- HCl adsorbed on the Al-terminated Al$_3$Ti(110) surface pre-covered by 11.4 Cl nm⁻², 1.4 nm² of surface per periodic cell: RPBE//rev-vdW-DF2 (remark: the same calculation in rev-vdW-DF2 missed its lab check on clean surfaces; the surface itself rearranges; the layer rearranges into a lower form than its reference; an adsorbed state may be short-lived; the layer has a lower arrangement that the search missed; may include a further rebuilding of the surface) adsorption energy (negative if bound) 0.04 eV, change in adsorption energy from the clean surface (positive if weaker) 0.07 eV
- amorphous Ga-Zn mixed oxide with a molar Ga-to-Zn ratio of 1:1, O atom (bonded to 1 Ga and 2 Zn at 1.80 to 1.91 Å), pristine, quenched model 8: HSE06 on r2SCAN geometries (remark: such values missed their lab check; a learned potential made the glass) quadrupole coupling C_Q of ¹⁷O 5.25 MHz
- rutile (TiO$_2$), Ta$_{\mathrm{Ti}}$ center, charge 0, spin 1/2, about C2v symmetry, nucleus: Ti with 6 O at 1.86 to 2.03 Å, 2.86 Å from the atom with the most spin, the higher in isotropic coupling's size of 2 such: DD-PBE0 on HSE06 geometries (remark: not checked against measurements; the defect's images may have set the spin's place) quadrupole coupling eQVzz/h of ⁴⁷Ti 22.4 MHz
- bixbyite Sc$_2$O$_3$, N$_{\mathrm{i}}$ center: DD-RSH-CAM (remark: a lower state may be missing; the guest may have taken a host atom's site; a further charge may be stable; this method missed its lab check) lowest stable charge -3 e
- the reaction Ru(PhEt)(chd)* → Ru(chd)* + PhEt* on Ru(10-15) precovered with 1.2 PhEt per nm², 1.69 nm² cell, PhEt: ethylbenzene, chd: 1,3-cyclohexadiene: rev-vdW-DF2 (remark: this method missed its lab check on clean surfaces' barriers; the saddle has no imaginary mode on a rigid slab) energy of the transition state relative to the gas-phase reactant -4.77 eV
- (100)-oriented Si$_{0.5}$Ge$_{0.5}$ with a bare surface (tilted dimers, p(2×2) superstructure), Cl atom (bonded to Al, and to Si of the surface) of intact adsorbed AlCl3, surface coverage 0.82 nm⁻²: HSE06 ΔSCF on r2SCAN+rVV10 geometries (remark: not checked against measurements; one random arrangement of the alloy) core-level Cl 2p3/2 binding-energy shift (relative to Cl bonded to Al in gaseous AlCl3) -1.86 eV
- amorphous In-Zn oxide (In:Zn = 1:1), In atom (bonded to 5 O at 2.12 to 2.19 Å), defect-free, quenched sample 7: HSE06 on r2SCAN geometries (remark: such values missed their lab check, which had only other elements; a learned potential made the glass) quadrupole coupling C_Q of ¹¹⁵In 184 MHz
- amorphous InGaZnO$_4$ with a surface OH density of 6.9 nm⁻², band of the O-H stretch of hydrogen-bonded OH bonded to two Zn (one mode per cell) at the reacting site before the step O-AlCl2* + H2O → O-AlCl(OH)* + HCl (earlier: AlCl3 monomer binds at O-H and loses Cl as HCl), cell covering 1.2 square nanometres: r2SCAN+rVV10 (remark: one small patch, and a learned potential made the glass) mean length of the stretching bonds 0.971 Å, Cartesian force constant between the bond's two atoms (along the bond) 45.7 eV/Å², hydrogen-bond length from H to O 2.17 Å
- hexafluoroacetylacetone (enol) adsorbed on Si(100)-(2×1), with one NH2 and one H on each dimer, and every NH2 on the same side of the row, coverage 0.85 per nm², intact: ωB97M-V//r2SCAN+rVV10 (remark: not checked against measurements; at best metastable, as a reacted form is lower in r2SCAN+rVV10) adsorption energy (negative if bound) -0.63 eV
- gaseous CoCp(NCMe), name: (acetonitrile)(cyclopentadienyl)cobalt: binary-encounter-Bethe (BEB) theory on Hartree-Fock orbitals with an ωB97M-V threshold (remark: not checked against measurements; a ground state's spin is unsure) total electron-impact ionization cross section at 8 eV 0.0749 Å², total electron-impact ionization cross section at 10 eV 0.787 Å², total electron-impact ionization cross section at 12 eV 1.70 Å², total electron-impact ionization cross section at 15 eV 3.17 Å², total electron-impact ionization cross section at 20 eV 6.59 Å², total electron-impact ionization cross section at 30 eV 12.2 Å²
- initially unpassivated palladium (111) surface with chlorine adsorbed to an areal density of 7.6 atoms/nm², simulation cell with a 0.79 nm² cross-section parallel to the surface: r2SCAN+rVV10 (remark: its electronic state is in doubt; r2SCAN+rVV10's magnetism here may be an artefact) number of broken back bonds in the cell 0
- wurtzite ZnO (P63mc), Ag on Zn's site next to a vacancy of Zn, net spin 0 μB at charge -1 and 1 μB at charge -2: DD-r2SCAN (remark: a lower electronic state was found; from an extrapolated curve; such barriers missed their lab check, and real ones can be far lower) classical capture barrier from the configuration-coordinate curves (hole capture at charge -2) 0.36 eV